Computed values

* FeI3 in R-3: r2SCAN+U+rVV10 volume 35.2 Å³/atom
* MoNi in P4/mmm: r²SCAN volume 12.9 Å³/atom
* IrFeCa2O6 in C2/m, No. 12: r²SCAN volume 11.4 Å³/atom
* U9B2N9 in P3m1: r²SCAN volume 14.2 Å³/atom